DFT results

When hexagonal PrH3O3(0001) surface (film thickness 3.7 Å) is calculated with GGA-PBE, the theoretical band gap is 0.00 eV.

When the (010) surface of alpha-ZrSi (Pnma) (5.7 Å film) is calculated with PW91 (remark: doubtful: it includes the strain energy of another functional's geometry), the surface energy is 1.76 J/m2.